DFT results

| crystal | space group | case | method | result |
|---|---|---|---|---|
| monoclinic NiTe5 | P2/m | - | PBEsol+DMFT | largest lasting moment of a d shell in the paramagnet 0.081 μB; largest instantaneous moment of a d shell 1.011 μB; mass enhancement of the quasiparticles 1.087 |
| MnCoSi4 | P4/mmm | - | PBEsol+DMFT | largest lasting moment of a d shell in the paramagnet 0.331 μB; largest instantaneous moment of a d shell 1.776 μB; mass enhancement of the quasiparticles 1.368 |
| orthorhombic GePt3Si2TiZr2 | Imm2 | - | PBEsol+DMFT | largest lasting moment of a d shell in the paramagnet 0.000 μB; largest instantaneous moment of a d shell 1.560 μB |
| CoNi3Te4O4 | I4mm | - | PBEsol+DMFT | largest lasting moment of a d shell in the paramagnet 1.721 μB; largest instantaneous moment of a d shell 1.843 μB |
| Ti4ZnCoN2 | Amm2 | -2.4% biaxial strain in the (010) plane | PBEsol+DMFT | largest lasting moment of a d shell in the paramagnet 0.208 μB; largest instantaneous moment of a d shell 1.615 μB; mass enhancement of the quasiparticles 1.253 |
| orthorhombic FePSe | Pmn21 | - | PBEsol+DMFT | largest lasting moment of a d shell in the paramagnet 0.645 μB; largest instantaneous moment of a d shell 1.677 μB; mass enhancement of the quasiparticles 2.292 |
| MnRh2Al | Fm-3m | - | PBEsol+DMFT | largest lasting moment of a d shell in the paramagnet 3.882 μB; largest instantaneous moment of a d shell 4.002 μB |
| tetragonal Co5NbTi4 | P4/mmm | - | PBEsol+DMFT | largest lasting moment of a d shell in the paramagnet 0.437 μB; largest instantaneous moment of a d shell 1.754 μB; mass enhancement of the quasiparticles 1.511 |
| L12 Fe3Pt | Pm-3m | - | PBEsol+DMFT | largest lasting moment of a d shell in the paramagnet 2.284 μB; largest instantaneous moment of a d shell 2.645 μB |
| hexagonal S2Te2TiW | P-6m2 | - | PBEsol+DMFT | largest lasting moment of a d shell in the paramagnet 0.167 μB; largest instantaneous moment of a d shell 1.450 μB; mass enhancement of the quasiparticles 1.100 |
| orthorhombic F4LiRh | Cmmm | - | PBEsol+DMFT | largest lasting moment of a d shell in the paramagnet 0.039 μB; largest instantaneous moment of a d shell 0.787 μB |
| monoclinic GeNiZr2 | P21/m | - | PBEsol+DMFT | largest lasting moment of a d shell in the paramagnet 0.073 μB; largest instantaneous moment of a d shell 1.062 μB; mass enhancement of the quasiparticles 1.069 |
| FeIr5 | Cmmm | +2.4% uniaxial strain along [100], other dimensions held | PBEsol+DMFT | largest lasting moment of a d shell in the paramagnet 1.559 μB; largest instantaneous moment of a d shell 2.326 μB; mass enhancement of the quasiparticles 1.804 |
| tetragonal NiPdPt8 | P4/m | - | PBEsol+DMFT | largest lasting moment of a d shell in the paramagnet 0.517 μB; largest instantaneous moment of a d shell 1.056 μB; mass enhancement of the quasiparticles 1.208 |
| rhombohedral CoH6Lu | R-3m | under biaxial strain of +2.25% in the (0001) plane, other dimensions fixed | PBEsol+DMFT | largest lasting moment of a d shell in the paramagnet 0.027 μB; largest instantaneous moment of a d shell 1.233 μB |
| monoclinic CoSi (cobalt monosilicide) | P21/c | - | PBEsol+DMFT | largest lasting moment of a d shell in the paramagnet 0.000 μB; largest instantaneous moment of a d shell 1.315 μB; mass enhancement of the quasiparticles 1.227 |
| tetragonal HfP2V3 | I4mm | -0.75% equibiaxial strain in (110) | PBEsol+DMFT | largest lasting moment of a d shell in the paramagnet 0.511 μB; largest instantaneous moment of a d shell 1.957 μB; mass enhancement of the quasiparticles 1.308 |
| orthorhombic Al3Ti2Zn | Cmmm | - | PBEsol+DMFT | largest lasting moment of a d shell in the paramagnet 0.168 μB; largest instantaneous moment of a d shell 1.662 μB; mass enhancement of the quasiparticles 1.167 |
| tetragonal Cu4FeS4 | I-42m | pressurized to 3 GPa | PBEsol+DMFT | largest lasting moment of a d shell in the paramagnet 2.753 μB; largest instantaneous moment of a d shell 2.968 μB |
| monoclinic ClTeV | C2/m | - | PBEsol+DMFT | largest lasting moment of a d shell in the paramagnet 0.693 μB; largest instantaneous moment of a d shell 2.022 μB |
| PdIn | P6/mmm | - | PBEsol+DMFT | largest lasting moment of a d shell in the paramagnet 0.024 μB; largest instantaneous moment of a d shell 0.697 μB; mass enhancement of the quasiparticles 1.016 |
| monoclinic FeTe5 | C2/m | - | PBEsol+DMFT | largest lasting moment of a d shell in the paramagnet 2.144 μB; largest instantaneous moment of a d shell 2.380 μB |
| Zr4Cr | R-3m | - | PBEsol+DMFT | largest lasting moment of a d shell in the paramagnet 0.773 μB; largest instantaneous moment of a d shell 2.144 μB; mass enhancement of the quasiparticles 1.242 |
| trigonal N3TaTi2 | P31m | - | PBEsol+DMFT | largest lasting moment of a d shell in the paramagnet 0.121 μB; largest instantaneous moment of a d shell 1.461 μB; mass enhancement of the quasiparticles 1.108 |